First-principles data

When tetragonal MnRu3Ga4 in P4/mmm is calculated with PET-OMat-S (machine-learned potential), the Hill shear modulus is 63.48 GPa, the E_Hill is 166.5 GPa, the elastic tensor component C11 is 213.0 GPa, the elastic tensor component C12 is 98.50 GPa, the elastic tensor component C13 is 121.3 GPa and the elastic tensor component C33 is 220.6 GPa.
When orthorhombic Co2Ge3Si in Aem2 is calculated with PET-OMat-S (machine-learned potential), the Hill shear modulus is 60.98 GPa, the E_Hill is 158.6 GPa, the Voigt-Reuss-Hill Poisson ratio ν_VRH is 0.300, the aggregate compressional wave velocity V_P is 5.482 km s⁻¹, the polycrystalline transverse sound velocity is 2.928 km s⁻¹ and the elastic-constant Debye temperature T_D is 402.5 K.